DFT results

tetragonal RbNa2NbO4 in No. 121 / r²SCAN shifted to the HSE06 gap / long-wavelength refractive index 1.71 / optical permittivity ε_opt 2.92 / index of refraction n for 589 nm light 1.73 / long-wavelength Δn 0.006 / birefringence (λ = 589 nm) 0.006 / Abbe number (νd) 40
orthorhombic PdZnIn in No. 63 / r²SCAN / spectral reflectance R(λ) at 450 nm 58 % / spectral reflectance R(λ) at 550 nm 58 % / spectral reflectance R(λ) at 633 nm 60 % / spectral reflectance R(λ) at 650 nm 60 %
trigonal ordered Rb0.5K0.5ZnSb in No. 164 / r²SCAN+rVV10 / electron occupation of the 5s subshell per antimony atom 1.8 / DOS-weighted average of E − E_VBM over occupied Sb 5s states -9.03 eV / electron occupation of the 5p subshell per antimony atom 4.6 / DOS-weighted average of E − E_VBM over occupied Sb 5p states -1.91 eV
Cu2SeS in I-42d / r²SCAN / mean atomic volume 18.6 A^3/atom
Sc5Sb4Se in Immm / r²SCAN / Re(ε) at 633 nm 8.9 / imaginary part of the dielectric constant at a wavelength of 633 nm 13
monoclinic K3Al4(PO4)2F9 in No. 11 / r²SCAN shifted to the HSE06 gap / long-wavelength refractive index 1.47 / optical permittivity ε_opt 2.16 / index of refraction n for 589 nm light 1.48 / long-wavelength Δn 0.005 / birefringence (λ = 589 nm) 0.006 / Abbe number (νd) 110
trigonal LaScGa2Al2 in No. 164 / r²SCAN / formation energy -0.61 eV atom⁻¹
La2FeAgN in P4/mmm / r²SCAN / small-sphere absorption in water over the 400–700 nm range 22 μm²/μm³ / small-sphere absorption in water over the 700–1350 nm range 8.6 μm²/μm³